Computed values

| formula | space group | system | theory | remark | result |
|---|---|---|---|---|---|
| TiNbWAl | P4mm, #99 | (110) surface plane, film thickness 6.9 Å | rev-vdW-DF2 | - | DOS within ~0.2 eV of EF 1.027 states/eV per atom |
| TaCo4Al5 | P4/mmm, #123 | (101) surface plane, film thickness 5.6 Å | DFT-PBEsol | - | DOS within ~0.2 eV of EF 0.829 states/eV per atom |
| TiAl2 | P6_3/mmc, #194 | (10-10) surface plane, film thickness 8.8 Å | hybrid DFT (HSE06) | - | DOS within ~0.2 eV of EF 0.386 states/eV per atom |
| AgCu2Sn4 | R-3m, #166 | (10-11) surface plane, film thickness 11.2 Å | DFT (r2SCAN) | doubtful | DOS within ~0.2 eV of EF 0.403 states/eV per atom |
| GaAl5 | P-3m1, #164 | (10-10) surface plane, film thickness 9.9 Å | r2SCAN+D3(BJ) | - | DOS within ~0.2 eV of EF 0.393 states/eV per atom |
| SrMg2PtSi | I4mm, #107 | (100) surface plane, film thickness 4.4 Å | DFT (r2SCAN) | doubtful | DOS within ~0.2 eV of EF 0.399 states/eV per atom |
| Ba2Au2Sn | Immm, #71 | (010) surface plane, film thickness 9.6 Å | DFT-PBEsol | doubtful | DOS within ~0.2 eV of EF 0.400 states/eV per atom |
| Pd7SnGe2 | I4/mmm | (100) surface, 8.0 Å film | DFT (r2SCAN) | - | DOS within ~0.2 eV of EF 0.429 states/eV per atom |
| Sr2Ga2Ge | C2/m | (010) surface, 8.4 Å film | DFT-PBEsol | - | DOS within ~0.2 eV of EF 0.696 states/eV per atom |
| Ca2Cu2Ga | Immm | (100) surface, 4.2 Å film | hybrid DFT (HSE06) | - | DOS within ~0.2 eV of EF 0.426 states/eV per atom |
| FeZn2 | I4/mmm, #139 | (110) surface plane, film thickness 5.5 Å | DFT (r2SCAN) | - | DOS within ~0.2 eV of EF 0.514 states/eV per atom; maximum local spin moment 2.924 Bohr magnetons |
| Ta3Ni4 | I4/mmm, #139 | (100) surface plane, film thickness 4.7 Å | r2SCAN+rVV10 | - | DOS within ~0.2 eV of EF 1.101 states/eV per atom |